Computed values

crystal & space group & functional & cell volume per atom [Å^3/atom] \\
\hline
V12Mo2SiGe & #202 & PET-OMAD-S (machine-learned potential) & 13.3 \\